Simulation summary

crystal & symmetry & case & functional & remark & highest-frequency Γ mode without LO–TO splitting [1/cm] \\
\hline
intermetallic SrPdNi & Imma, No. 74 & - & DFT (PBEsol) & without LO-TO splitting & 211 \\
NaLi2AsBr6 & R-3, No. 148 & - & r2SCAN meta-GGA & without LO-TO splitting & 287 \\
intermetallic PtNi4 & I4/m, No. 87 & uniaxial strain ε = -3% along [110] & MEAM (force field) & without LO-TO splitting & 271 \\
manganese aluminum germanide (Mn2AlGe) & I4mm, No. 107 & uniaxial strain ε = +1% along [110] & DFT (PBEsol) & without LO-TO splitting & 431 \\
Mg4BiSbN6 & Cm, No. 8 & - & DFT (PBEsol) & without LO-TO splitting & 701 \\
tantalum platinum nitride (Ta3PtN) & Pm-3m, No. 221 & - & HSE06 hybrid DFT & without LO-TO splitting & 670 \\
MgTiAuZn & F-43m & - & DFT (PBEsol) & without LO-TO splitting & 272 \\
Pd4CuSi3 & P4/mmm & - & PET-MAD-S 1.6 (machine-learned potential) & without LO-TO splitting & 285 \\
InBiTa2O8 & P-1 & - & HSE06 hybrid DFT & without LO-TO splitting & 887 \\
intermetallic ScZrNi2 & Fm-3m, No. 225 & - & SevenNet-l3i5 (machine-learned potential) & without LO-TO splitting & 205 \\
cadmium mercury zinc selenide (Cd2HgZnSe4) & R3m, No. 160 & - & DFT (PBEsol) & without LO-TO splitting & 218 \\
Ga2AsSb & Cm & -3% uniaxial strain along [100] & DFT (PBEsol) & without LO-TO splitting & 265 \\
intermetallic Mg2LaZn4 & I4/mmm, No. 139 & - & DFT (PBEsol) & without LO-TO splitting & 379 \\
manganese gallium germanide (MnGaGe) & P4/nmm, No. 129 & - & r2SCAN meta-GGA & without LO-TO splitting & 256 \\
Hf2GeS4Se2 & Cm, No. 8 & - & rVV10 & without LO-TO splitting & 340 \\
Na2AgAsTe4 & I-4, No. 82 & - & MACE-MPA-0 (machine-learned potential) & without LO-TO splitting & 195 \\
PdAu2 & C2/m & - & r2SCAN meta-GGA & without LO-TO splitting & 172 \\
Sc3ZnAl2 & P4/mmm & -1.5% biaxial strain in the (110) plane & HSEsol & without LO-TO splitting & 309 \\
LaLu3N2Se2F2 & Cm, No. 8 & (010)-plane biaxial strain: +0.5% & r2SCAN meta-GGA & without LO-TO splitting & 595 \\
intermetallic TiPt2Cu & I4/mmm, No. 139 & - & DFT (PBEsol) & without LO-TO splitting & 242 \\
Pb2Sn2S3Te & Amm2, No. 38 & - & rVV10 & without LO-TO splitting & 241 \\
Fr5HF4 & I4/m, No. 87 & - & r2SCAN meta-GGA & without LO-TO splitting & 537 \\
magnesium aluminum selenide (MgAl2Se4) & I-42m, No. 121 & - & DFT (PBEsol) & without LO-TO splitting & 412 \\
strontium magnesium palladium germanide (SrMgPdGe2) & I-4m2, No. 119 & shear strain of +4.5% between the [100] and [001] directions & HSE06 hybrid DFT & without LO-TO splitting & 284 \\
GaB4As3PSb & P1, No. 1 & uniaxial strain ε = -1.6% along [100] & r2SCAN meta-GGA & without LO-TO splitting & 699 \\
intermetallic Ta2Co & I4/mcm, No. 140 & (110)-plane biaxial strain: +2% & HSE06 hybrid DFT & without LO-TO splitting & 307 \\
intermetallic Zr2Sn & I4/mmm, No. 139 & - & r2SCAN meta-GGA & without LO-TO splitting & 204 \\
intermetallic TiMoCu & P4/nmm, No. 129 & - & EAM (force field) & without LO-TO splitting & 260 \\
Sr2TiNbO6 & I4/m & - & DFT (PBEsol) & without LO-TO splitting & 782 \\
silver indium gallium selenide (Ag2InGaSe4) & I-42m, No. 121 & - & PET-OMat-S (machine-learned potential) & without LO-TO splitting & 230 \\
potassium magnesium bismuth oxide (K3Mg2BiO6) & C2/m, No. 12 & - & DFT (PBEsol) & without LO-TO splitting & 529 \\
strontium bismuth antimonide (Sr2BiSb2) & Immm, No. 71 & keeping the Ba2BiSb2 lattice & r2SCAN meta-GGA & without LO-TO splitting & 120 \\